First-principles data

ZrSn5Ga2O2 in #38 by HISS (remark: doubtful) => density of states within about 0.2 eV of the Fermi level 0.254 states/eV per atom
CsTmS2 in #166, (0001) in-plane biaxial strain of +1% by DFT (PBEsol) => volume 28.0 Å³/atom
Ga4NAs3 in #8, under +0.75% shear between [010] and [100] by r2SCAN meta-GGA => mean distance to the nearest neighbour 2.207 Å, shortest distance from N to its first shell of neighbours 1.969 Å, longest distance from N to its first shell of neighbours 2.185 Å
Ba2AgB2S6 in #12 by vdW-DF2 (remark: doubtful: it includes the strain energy of another functional's geometry) => energy of formation -1.23 eV/atom
U3RuRh2Sn3 in P-6, +1% biaxial strain in the (0001) plane by optB88-vdW => calculated band gap 0.00 eV
V2Mn4GeSi in #107 by MACE-MPA-0 (machine-learned potential) => volume 11.8 Å³/atom
Ge2SnS2Te in P-3m1 by PET-OMAD-S (machine-learned potential) => shear modulus (Hill average) 33.35 GPa, Young's modulus (Hill average) 84.44 GPa, elastic constant C11 102.2 GPa, elastic constant C12 29.41 GPa, elastic constant C13 47.56 GPa, elastic constant C33 87.88 GPa
NbIr2 in #12 by r2SCAN meta-GGA => mean distance from the Nb site to its 12 nearest neighbours 2.795 Å
TlSnSbBr6 in #149, (0001) in-plane biaxial strain of -3.6% by DFT (PBEsol) => volume 36.5 Å³/atom
CaGa4O7 in #15 by r²SCAN50 => calculated smallest direct gap 7.835 eV
Sr2NiPtO6 in #164, using the Ba2NiPtO6 cell parameters by WC => mean electron mass 1.43 m_e
BaRuO3 (barium ruthenium trioxide) in #11 by MACE-MPA-0 (machine-learned potential) => bulk modulus 107 GPa